Computed values

Crystal	Space group	Case	Theory	Remark	Result
ZnInGa	-	(001) film, about 12 Å thick (on the ordered crystal's own axes), with Cd for the outermost Ga	r2SCAN	-	electron work function 3.81 eV
tetragonal TaW₆ intermetallic	I4/mmm	(101)-oriented surface, 9.4 Å film	r2SCAN-L	-	electron work function 4.05 eV
YPt9Ga2	P4/mmm	-	vdW-DF2	-	DOS within ~0.4 eV of E_F 0.571 states/eV per atom
orthorhombic Cd₈SeTe₇	Pmm2	-	TASK	-	threshold energy for strong absorption (10 per micrometer) 3.131 eV; reflectance (589 nm) 21.63 %; k at 589 nm 0.120
monoclinic hafnium zirconium nitride HfZr₂N	C2/m	-	r2SCAN	-	calculated E_gap 0.00 eV
Ti2FePtSb2	I-42d	(110) surface, 6.4 Å film	HISS	-	calculated E_gap 0.82 eV
monoclinic K₂Rh₂Se₃S	Cm	-	PBEsol	doubtful	electron band mass 0.51 mₑ
triclinic Cu₂InAlS₂Se₂	P1	Pb(In) center, 1 in 4	PBEsol	-	substitution energy E_sub 1.17 eV
orthorhombic lanthanum chromium selenide LaCrSe₃	Pnma	(010)-oriented surface, 3.9 Å film	SOGGA	-	electron work function 4.76 eV
tetragonal Au₂Ag₂SnBi intermetallic	I4mm	neutral Sn(Bi) center, 30-atom cell	r2SCAN+SOC	-	DOS within ~0.4 eV of E_F 0.334 states/eV per atom
cubic MgScNiCu intermetallic	F4̄3m	(110)-oriented surface, 4.4 Å film	PET-OMat-S (machine-learned potential)	-	E_surf 1.12 J m⁻²
cubic SiSn	I2₁3	(001)-oriented surface, 3.6 Å film, hydrogen-capped	HSEsol	-	calculated smallest valence-to-conduction band gap at the same k-point 2.659 eV